1. I4/m Nb4N5(100) on Pmn21 Ag3PS4(100): r2SCAN+rVV10 shortest interatomic distance across the interface 2.39 Å, interfacial dipole shift -2.14 eV
2. cubic perovskite BaNbO3 (space group Pm-3m): DFT (PBEsol) bulk modulus B0 187 GPa
3. orthorhombic SiSe2 (110)/cubic KNiF3 (100) interface: r2SCAN+rVV10 W_sep 0.296 J m⁻², shortest interatomic distance across the interface 2.66 Å, interfacial dipole shift -0.492 eV
4. Al in contact with a-HfSiO4: DFT (r2SCAN) (remark: a learned potential made the glass) Φm,vac (separated metal slab) 4.14 eV, unrelaxed W_sep 1.37 J m⁻²